First-principles data

crystal & space group & system & theory & volumetric strain [%] \\
\hline
hexagonal Sc$_{2}$GaAlO$_{6}$ & P$\bar{6}$m2 & external pressure of 8 GPa & DFT (LDA) & -3.419 \\
Ca2AlTaO6 & I4/m & at 16 GPa & DFT (LDA) & -6.747 \\
hexagonal Sc$_{2}$LuAlO$_{6}$ & P$\bar{6}$m2 & external pressure of 1.5 GPa & DFT-r2SCAN & -0.822 \\
lonsdaleite (carbon) & - & external pressure of 2 GPa & DFT-PBEsol & -0.439 \\
trigonal PtSTe & P3m1 & external pressure of 1 GPa & r2SCAN+D3(BJ) & -1.827 \\
Nd2ZnTiO6 & P4/mmm & at 5 GPa & DFT-PBEsol & -2.561 \\
rhombohedral InGaO$_{3}$ & R$\bar{3}$ & external pressure of 16 GPa & DFT-PBEsol & -7.053 \\
Mg7MnAs4 & P-42m & at 1 GPa & DFT-PBE & -2.477 \\